Computed values

## dimerized Si(100) slab (2×1 reconstruction, one terminal H per dimer atom), band of the C-H stretch of CH3 bonded to N (one mode per cell) at the reacting site after the step Si-H* + Hf(NEtMe)4 → Si-NEtMe* + HfH(NEtMe)3, computational cell 1.2 nm² in area
PBEsol results
remark: not checked against measurements; the product may have lower forms; rough, from few k-points
IIR per cell (in-plane, x + y): 20 km/mol

## SiO2 (amorphous, surface OH: 4.1 nm⁻²), band of the Si-O stretch of OH bonded to Si (mixed with the motion of the slab's own bonds; the lower in wavenumber of 2 such; one mode per cell) at the reacting site after the step O-H* + SiMe3(NMe2) → O-SiMe2(NMe2)* + CH4, computational cell 1.5 nm² in area
rev-vdW-DF2 results
remark: not checked against measurements; one small patch, and a learned potential made the glass; the product may have lower forms
IR intensity per cell with the field normal to the surface: 5.1 km/mol

## HfO2(-111) (monoclinic, hydroxylated, terminal OH 2.3/nm², bridging OH 2.3/nm²), band of the O-H stretch of OH bonded to Hf (one mode per cell) at the reacting site before the step O-H* + SiMe3(NMe2) → O-SiMe3* + HNMe2, computational cell 1.3 nm² in area
rev-vdW-DF2 results
remark: not checked against measurements
IR intensity per cell with the field normal to the surface: 12 km/mol

## otherwise hydrogen-covered germanium (110) face, band of the rock of SiH3 bonded to Ge (2 modes per cell) at the reacting site after the step SiH4(g) → SiH3* + H* (at two bonded surface atoms (bare Ge and bare Ge)), computational cell 1.4 nm² in area
rev-vdW-DF2 results
remark: not checked against measurements; the product may have lower forms
IR intensity per cell with the field normal to the surface: 1.2 km/mol

## (0001) surface of β-Si3N4 bearing 6.0 NH2 and 6.0 NH per square nanometer, band of the twist of CH2 bonded to two C (one mode per cell) at the reacting site after the step N-H* + Si(nPr)Cl3 → N-Si(nPr)Cl2* + HCl, computational cell 1.5 nm² in area
rev-vdW-DF2 results
remark: not checked against measurements; the product may have lower forms
IR intensity per cell with the field normal to the surface: 3.1 km/mol

## hydroxylated α-Al2O3(0001), with 15.3 bridging OH per nm², band of the bend of CH bonded to two C and Hf (mixed with the C-C stretch of CH bonded to two C and Hf; the highest in wavenumber of 8 such; one mode per cell) at the reacting site after the step O-H* + Hf(MeCp)2Me(OMe) → O-Hf(MeCp)2(OMe)* + CH4, 1.4 nm² cell
PBEsol results
remark: not checked against measurements; the product may have lower forms; rough, from few k-points
IIR per cell (in-plane, x + y): 2.6 km/mol

## saturated AlN(10-10) with one Al–NH2 bond per topmost Al and one N–H bond per topmost N, band of the bend of NH bonded to three Al (the higher in wavenumber of 2 such; 2 modes per cell) at the reacting site before the step N-H* + SiMe3(NMe2) → N-SiMe3* + HNMe2, computational cell 0.9 nm² in area
rev-vdW-DF2 results
remark: not checked against measurements
IR intensity per cell with the field normal to the surface: 0.0 km/mol

## hydrogen-terminated Si0.5Ge0.5(100) (2×1 reconstruction, one hydrogen atom at each end of every dimer), band of the rock of CH3 bonded to Si (mixed with the antisymmetric Si-C stretch of CH3 bonded to Si; the 2nd highest in wavenumber of 3 such; 2 modes per cell) at the reacting site after the step Si-H* + SiMe3(NMe2) → Si-SiMe3* + HNMe2, computational cell 1.2 nm² in area
PBEsol results
remark: not checked against measurements; one random arrangement of the alloy; the product may have lower forms
IR intensity per cell with the field normal to the surface: 0.8 km/mol

## diamond (111) slab with every top-layer C capped by a single H, band of the symmetric C-H stretch of CH3 bonded to Si (3 modes per cell) at the reacting site after the step C-H* + SiMe3(NMe2) → C-SiMe3* + HNMe2, computational cell 0.9 nm² in area
PBEsol results
remark: not checked against measurements; the product may have lower forms
IR intensity per cell with the field normal to the surface: 16 km/mol

## clean Si0.75Ge0.25(001)-2×1, band of the bend of SiH bonded to two Cl and Si (the lower in wavenumber of 2 such; one mode per cell) at the reacting site after the step SiH2Cl2(g) → SiHCl2* + H* (at the two atoms of one dimer (bare Si and bare Si)), computational cell 2.4 nm² in area
rev-vdW-DF2 results
remark: not checked against measurements; the product may have lower forms
IR intensity per cell with the field normal to the surface: 65 km/mol

## (2×1)-reconstructed Si0.25Ge0.75(001) surface terminated with hydrogen except at the reaction site, band of the rock of SiH3 bonded to Si (mixed with the motion of the slab's own bonds; 4 modes per cell) at the reacting site after the step Si2H6(g) → SiH3* + SiH3* (at the two atoms of one dimer (bare Si and bare Si)), computational cell 2.5 nm² in area
r²SCAN+rVV10 results
remark: not checked against measurements; this method's intensities are noisy on Si and Ge, and weak ones by twofold or more; the product may have lower forms
IR intensity per cell with the field normal to the surface: 0.4 km/mol